1. MgGa$_{2}$S$_{4}$ (R$\bar{3}$m): r²SCAN+rVV10 m$_{e}$* (∥ ab) 0.20 m_e, c-axis electron effective mass 0.37 m_e
2. Sr2ZnTiS5 (Cmc21): DFT (r2SCAN) electron m* (∥ a) 0.34 m_e, c-axis electron effective mass 3.4 m_e
3. wurtzstannite Cu$_{2}$MnGeS$_{4}$: DFT (r2SCAN) electron m* (∥ a) 0.56 m_e, c-axis electron effective mass 0.62 m_e, m$_{e}$*[010] 1.7 m_e
4. La$_{2}$AuInSe$_{5}$ (Cmc2$_{1}$): r²SCAN+rVV10 electron m* (∥ a) 0.24 m_e, m$_{e}$*[010] 0.34 m_e, c-axis electron effective mass 0.40 m_e
5. Ba$_{4}$SrRu$_{3}$O$_{12}$ (P6$_{3}$mc): DFT (r2SCAN) m$_{e}$* (∥ ab) 9.5 m_e, c-axis electron effective mass 13 m_e
6. CuCo2Fe3(PO4)6 (R3): r²SCAN+U m$_{e}$* (∥ ab) 14 m_e, c-axis electron effective mass 7.4 m_e
7. Cs$_{2}$CePmS$_{4}$ (P2/m): r²SCAN+rVV10 m$_{e}$*[010] 0.57 m_e, m$_{e}$* at 7° from a 0.59 m_e, effective mass of electrons at an angle of 7° to the normal of the ab plane 0.65 m_e
8. C3H8Cl5N2NaO2Os (P-1): r²SCAN+rVV10 effective mass m$_{n}$* for electrons 10° away from [1$\bar{1}$$\bar{1}$] 23 m_e
9. NiP$_{4}$O$_{11}$ (P2$_{1}$/c): r²SCAN+U m$_{e}$* along [101] 3.0 m_e
10. monoclinic TbO(OH): DFT (r2SCAN) m$_{e}$*[010] 0.40 m_e, conduction-band effective mass 2° off the bc-plane normal 0.49 m_e, electron m* at 2° relative to the c axis 0.56 m_e
11. C$_{8}$H$_{8}$Br$_{4}$ (P2$_{1}$/c): r²SCAN+rVV10 conduction-band effective mass 12° off the bc-plane normal 2.5 m_e, m$_{e}$*[010] 10 m_e, electron m* at 12° relative to the c axis 10 m_e
12. C$_{26}$H$_{28}$CoN$_{4}$O$_{12}$ (P$\bar{1}$): r²SCAN+rVV10 effective mass m$_{n}$* for electrons 30° away from [1$\bar{1}$0] 10 m_e, effective mass m$_{n}$* for electrons 20° away from [111] 25 m_e
13. MnInWO$_{6}$ (P4$_{2}$nm): r²SCAN+U m$_{e}$* (∥ ab) 4.2 m_e, c-axis electron effective mass 5.0 m_e
14. Ag$_{2}$Ti$_{2}$P$_{2}$S$_{11}$ (Pnma): r²SCAN+rVV10 m$_{e}$*[010] 0.51 m_e, electron m* (∥ a) 14 m_e, c-axis electron effective mass 50 m_e
15. Tl2LaHoS4 (P2/m): r²SCAN+rVV10 effective mass m$_{n}$* for electrons 5° away from [101] 0.71 m_e, m$_{e}$*[010] 1.5 m_e, effective mass m$_{n}$* for electrons 10° away from [10$\bar{1}$] 1.6 m_e
16. Gd$_{2}$Ni$_{2}$O$_{5}$ (P4/mmm): r²SCAN+U m$_{e}$* (∥ ab) 0.94 m_e, c-axis electron effective mass 0.81 m_e
17. Cs$_{5}$NaCl$_{6}$ (C2/m): r²SCAN+rVV10 effective mass m$_{n}$* for electrons 9° away from [101] 0.43 m_e, effective mass m$_{n}$* for electrons 8° away from [10$\bar{1}$] 0.45 m_e, m$_{e}$*[010] 0.47 m_e
18. Li$_{3}$Np$_{2}$PuSe$_{6}$ (C2/m): DFT (r2SCAN) effective mass of electrons normal to the (100) plane 3.9 m_e, c-axis electron effective mass 10 m_e, m$_{e}$*[010] 18 m_e
19. C$_{8}$H$_{8}$NO$_{9}$Pr (P$\bar{1}$): r²SCAN+rVV10 m$_{e}$* at 3° from a 1.9 m_e, electron effective mass at 8° from the b axis 5.6 m_e
20. C13H14O2 (P21): r²SCAN+rVV10 m$_{e}$* at 3° from a 3.4 m_e, effective mass of electrons at an angle of 3° to the normal of the ab plane 21 m_e, m$_{e}$*[010] 22 m_e
21. K$_{3}$PaSe$_{4}$ (Cmmm): r²SCAN+rVV10 c-axis electron effective mass 3.1 m_e
22. Ba$_{3}$SrY$_{8}$Cu$_{4}$O$_{20}$ (Pm): DFT (r2SCAN) m$_{e}$*[010] 4.5 m_e, c-axis electron effective mass 16 m_e
23. K$_{2}$TlBiCl$_{6}$ (R3): r²SCAN+rVV10 m$_{e}$* (∥ ab) 1.7 m_e, c-axis electron effective mass 1.2 m_e
24. CsCuPSe$_{3}$ (P2$_{1}$/c): r²SCAN+rVV10 m$_{e}$*[010] 0.56 m_e, effective mass m$_{n}$* for electrons 6° away from [10$\bar{1}$] 0.67 m_e, effective mass m$_{n}$* for electrons 10° away from [101] 0.98 m_e